Calculated properties

- α-cristobalite SiO$_{2}$(101) slab with single (Q3) silanols at a coverage of 4.9 nm⁻², C atom (in C10H18HfNO; bonded to 3 H and C; one of 2 alike) of the adsorbed product of the step O-Hf(C5H5)(NMe2)2* + iPrOH → O-Hf(C5H5)(NMe2)(OiPr)* + HNMe2 (earlier: HfCp(NMe2)3 binds at O-H and loses NMe2 as HNMe2), coverage 0.61 × 10¹⁴ cm⁻²: HSE06 ΔSCF on r2SCAN+rVV10 geometries (remark: not checked against measurements; the product may have lower forms) core-level C 1s binding-energy shift (relative to C bonded to 3 H and C in gaseous iPrOH) -0.52 eV